Within DFT (PBEsol), SnWO₅ (space group #9) (uniaxial [010] strain of -3%) (remark: doubtful) is found to have an electron effective mass of 1.38 m_0.
Within r2SCAN meta-GGA, InB₂N₃ (space group #42) is found to have a calculated band-gap energy of 2.56 eV.
Within PBE+U, NaNbV₂O₈ (space group #59) is found to have a cell parameter a of 3.699 Å, a b-axis length of 8.562 Å and a lattice constant c of 10.16 Å.
Within DFT (PBEsol), tetragonal LiInO₂ (+3.6% biaxial strain in (100), no Poisson relaxation) is found to have a lowest optical-branch frequency at the BZ center (negative for an imaginary mode) of 89.00 cm^-1, a direction-averaged optical dielectric constant of 4.527 and a mean long-wavelength refractive index of 2.128.